| Formula | System | Theory | Result |
|---|---|---|---|
| gas-phase metathesis CpNi(C₃H₅) + BCl3 → CpNiCl + BCl2CH2CHCH2 | - | ωB97X-D3(BJ) | length of the newly formed Ni–Cl bond in the first product 2.10 Å; Mayer bond order (MBO) of the newly formed Ni–Cl bond in the first product 1.02; Hirshfeld atomic charge of nickel in product 1 0.26 e; length of the newly formed B–C bond in the second product 1.57 Å; MBO of the newly formed B–C bond in product 2 1.14; q(B) (Hirshfeld, second product) 0.18 e |
| gas-phase exchange reaction of (TMEDA)NiCl2 with SiH(CH3)3 yielding (TMEDA)NiHCl and SiCl(CH3)3 | tmeda: tetramethylethylenediamine | ωB97X-D3(BJ) | bond length r(Ni–Cl) (reactant 1, reacting bond) 2.21 Å; Ni–Cl Mayer bond order in the first reactant (reacting bond) 0.83; Hirshfeld stockholder charge of the first reactant's nickel atom 0.28 e; bond distance d(Si–H) (reactant 2, reacting bond) 1.49 Å; Si-H Mayer BO (reacting bond, reactant 2) 0.94; Hirshfeld atomic charge q(Si) in the second reactant 0.36 e |